Simulation summary

formula & symmetry & system & theory & remark & relaxed work of separation W_sep (both surfaces combined) [J/m²] \\
\hline
Cu (copper) & Fm-3m & (111) cleavage through a layer of substitutional Ta on Cu sites, 4.52 Ta per nm² or 1 per 4 primitive cells of the plane, neutral cell, cut between atomic planes 2.06 Å apart & r²SCAN+rVV10 on r²SCAN geometries & not checked against measurements & 3.78 \\